Calculated properties

| crystal | symmetry | theory | enthalpy of formation [eV per atom] |
|---|---|---|---|
| Al₃Pd₂Yb | P6/mmm, no. 191 | DFT (PBE) | -0.78 |
| SnPdTm | Pnma, no. 62 | DFT (PBE) | -0.89 |
| BaBe(OH)4 | P4bm | r2SCAN+rVV10 | -1.90 |
| Ti₂Be₂N₃ | R3̄m, no. 166 | r2SCAN meta-GGA | -1.45 |